Calculated properties

Cu₂Au₄AlSn (R3̄m, #166) was studied in r2SCAN meta-GGA, where its EFG V_zz (Cu) equals 0.76 ×10²¹ V/m², its asymmetry parameter of the electric field gradient at Cu equals 0.00, its Cu quadrupolar coupling constant C_Q (absolute value) equals 4.03 MHz, its highest-frequency Cu NQR line equals 2.01 MHz, its EFG V_zz (Al) equals -0.41 ×10²¹ V/m² and its asymmetry parameter of the electric field gradient at Al equals 0.00. HgIr₂S₄ (Fd3̄m, #227) was studied in HSE06 hybrid DFT, where its calculated smallest direct gap equals 1.99 eV, its calculated E_g (with SOC) equals 1.79 eV and its calculated minimum direct band gap with spin-orbit coupling equals 1.92 eV. Within r2SCAN meta-GGA, Tb₂CuB₈O₁₆ (P2₁/c, #14) (remark: 4f levels left out) is found to have a hull distance of 24 meV atom⁻¹, a density ρ of 4.52 g cm⁻³ and a non-4f contribution to the total magnetic moment of 1 μB per formula unit. HfCuSi (I4/mmm, #139) was studied in r2SCAN meta-GGA, where its average QTAIM charge of Hf equals 1.46 e, its average QTAIM charge of Cu equals -0.31 e and its average QTAIM charge of Si equals -1.15 e. Within r2SCAN+rVV10, Rb₂HfS₄ (Pbca, #61) is found to have an average QTAIM atomic volume of Rb of 27.1 Å3, an average QTAIM atomic volume of Hf of 12.6 Å3 and an average QTAIM atomic volume of S of 31.1 Å3. Within r2SCAN+U+rVV10, CsW₃Br₃Cl₄ (P3̄1c, #163) is found to have a CBM effective mass of 5.50 mₑ. Within r2SCAN meta-GGA, YZrCu₆ (Pmm2, #25) is found to have an average QTAIM atomic volume of Y of 14.6 Å3, an average QTAIM atomic volume of Zr of 14.0 Å3 and an average QTAIM atomic volume of Cu of 15.5 Å3. Within r2SCAN+U shifted to the HSE06 gap, CaFeTeO₆ (P312, #149) is found to have a long-wavelength index of refraction of 2.18, a high-frequency dielectric constant ε_∞ of 4.76, a n(589 nm) of 2.05, a long-wavelength Δn of 0.439, a 589 nm birefringence of 1.877 and an E_onset (direct absorption, α = 1/μm) of 1.77 eV. Within r2SCAN meta-GGA, Ca₄AuGa (C2/c, #15) is found to have an average QTAIM atomic volume of Ca of 19.4 Å3, an average QTAIM atomic volume of Au of 48.6 Å3 and an average QTAIM atomic volume of Ga of 61.0 Å3. Pb₂GaAlS₅ (Cmc2₁, #36) was studied in r2SCAN meta-GGA, where its occupation n_3p per Al atom equals 1.6, its occupation n_3p per S atom equals 4.7 and its S 3p-band center vs. VBM (occupied states) equals -2.71 eV. ScIn₂NpO₈ (Cmmm, #65) was studied in r2SCAN meta-GGA, where its m*_DOS (electrons) equals 27 mₑ, its effective density of states at the conduction band edge at 300 K equals 3.6e+21 cm^-3, its energy difference between the first and second conduction bands equals 0.46 eV, its hole effective mass m_p* equals 1.1 mₑ, its hole density-of-states effective mass equals 4.2 mₑ and its 300 K effective density of valence-band states N_V equals 2.2e+20 cm^-3. YMgB (Cmcm) was studied in r2SCAN meta-GGA, where its hyperbolic spectral bandwidth Δ(ħω) equals 0.00 eV and its average interband ε₂ between 800 and 2500 nm equals 28.